Q: What does r2SCAN meta-GGA give for F trapped at a vacancy of Ni in Ni3Al (Pm-3m) (F next to 1 Al and 2 Ni) (remark: run without spin, though r2SCAN would give the crystal moments)?
A: The F Bader charge is -0.85 e and the fluorine atomic volume V from Bader partitioning is 9.4 Å³.

Task: estimate the scalar-relativistic PBE0 result for an isolated pair of neutral Lu and Bi atoms (lowest electronic state found, classical scattering by the repulsive part of the potential, by centre-of-mass energy) (remark: not checked against measurements).
Answer: MTCS at 100 eV 6.02 Å², MTCS at 300 eV 3.89 Å², MTCS at 1000 eV 2.27 Å² and MTCS at 3000 eV 1.32 Å²

Task: estimate the ωB97M-V/SMD//B3LYP-D4 result for the wet-etch reaction in which liquid water breaks the Si-Si bond of silicon modeled as a Si(SiH$_{3}$)F$_{2}$-SiH$_{3}$ cluster (+3 explicit H2O, pure H2O, associative) (remark: this method missed its lab check).
Answer: Gibbs energy of activation at 25 °C taken as the largest increase from the reactants or any preceding minimum 79.3 kJ/mol and log10 of the pseudo-first-order Eyring rate constant per bond in s⁻¹ at 25 °C in pure water -1.1

Q: What does CCSD(T) with measured sublimation enthalpies and rev-vdW-DF2's formation energy of the solid give for the reaction Ru(tmm)(CO)3(g) + 2 SiH3Cl(g) → RuSi(s) + SiCl2(g) + 2 C2H4(g) + 3 CO(g) + 2 H2(g) (tmm: trimethylenemethane)?
A: The ΔH$_{rxn}$(298 K) is 1.67 eV.

Q: What does PBEsol on r²SCAN geometries give for an extra Cu atom in hydrogenated amorphous silicon carbonitride (SiCN:H) with 21% H (charge -1, Fermi level at mid-gap, mean over cells' lowest sites) (remark: not checked against measurements; the glass is a bond-switching model; the guest binds to a flaw of the glass in some cells; the glass settled further in some cells)?
A: The solution energy relative to bulk Cu is 0.85 eV and the solution energy relative to a free Cu atom is -3.23 eV.

Task: estimate the transition-state theory on PBE0-D3(BJ) result for the gas-phase reaction Ta(NMe2)5 + H2S → Ta(NMe2)4(SH) + HNMe2 (remark: not checked against measurements; the barrier from the reactants' complex may be much higher).
Answer: log10 of the pseudo-first-order rate coefficient (s⁻¹) at 200 °C under 100 Pa of the co-reactant 0.6, log10 of the pseudo-first-order rate coefficient (s⁻¹) at 300 °C under 100 Pa of the co-reactant 0.8 and log10 of the pseudo-first-order rate coefficient (s⁻¹) at 400 °C under 100 Pa of the co-reactant 0.9

Q: What does ωB97X-D3(BJ) give for gaseous InMe2Ph⁺ (doublet, cation of: dimethyl(phenyl)indium)?
A: The zero-point vibrational energy is 4.406 eV.

Q: What does r²SCAN-D4//ωB97X-D3(BJ) give for the electron-induced heterolysis Al(NCO)$_{2}$ → Al(NCO)⁺ + NCO⁻ in the gas phase (remark: not checked against measurements)?
A: The reaction threshold energy from thermochemistry at 0 K is 8.95 eV.